DFT results

| Compound | Symmetry | System | Functional | Result | observed |
|---|---|---|---|---|---|
| monoclinic scandium aluminate | Cm | scandium-site titanium (4-fold site), 25% Ti substitution | PBE | a-axis length 12.62 Å; lattice constant b 3.099 Å; lattice constant c 5.945 Å; mean distance between the dopant and its 4 nearest neighbours 1.891 Å; ΔV/V (per-atom volumes) -1.722 % | - |
| rhombohedral Zn2SSe | R3m | - | r2SCAN | a-axis length 3.908 Å; lattice constant c 19.16 Å | - |
| normal spinel magnesium gallate | - | - | PBEsol | a-axis length 8.365 Å; density ρ 5.169 g/cc; ⟨d_NN⟩ 1.981 Å; average distance from Mg to its 4 nearest neighbors 1.972 Å | a = 8.28 Å (spinel, polycrystal), density = 5.298 g/cm³ (spinel, X-ray density) |
| tetragonal TaCu2LaBa2O8 | P4/mmm | oxygen-site fluorine (2-fold site), 1/16 substitution | PBE | a-axis length 4.023 Å; lattice constant c 12.54 Å; mean distance between the dopant and its 2 nearest neighbours 2.135 Å; ΔV/V (per-atom volumes) 3.113 % | - |